Q: What does PBEsol give for the Fe-Al compound Fe3Al2 in Fdd2?
A: The average volume per atom is 12.1 Å³/atom.

Q: What does LDA (VWN) give for A15 Cr3Rh in Pm-3n?
A: The electronic density of states near the Fermi level (within about 0.4 eV) is 1.435 states/eV per atom.

Task: estimate the PBEsol result for Bi on the Ba site (site 3 of 3) in 6H-Ba4Ta2O9 in P6_3/m (1 in 8).
Answer: substitution energy 5.35 eV

Task: estimate the HSE06+D3 result for Al5GaSe6 in Cm.
Answer: ρ_calc 3.726 g/cm^3, average nearest-neighbour interatomic distance 2.434 angstrom, lattice parameter along the a axis 19.42 angstrom, b-axis lattice constant 3.738 angstrom, c-axis lattice parameter 8.607 angstrom and β angle of the conventional unit cell 104.5 °